compound, system, method, remark, log10 of the reaction rate per bond in 1/s from the Eyring equation at 80 °C with 1 M etchant
the aqueous oxidation of the Si-Si bond of SiH2(OH)-SiF3 (a cluster model of silicon) by HO2⁻, "3 further explicit waters, etchant at 1 mol/L, multistep oxidation", r²SCAN-D4/SMD//B3LYP-D4, this method missed its lab check; the change with temperature is unreliable; counts from a minimum that may not be reached, 6.2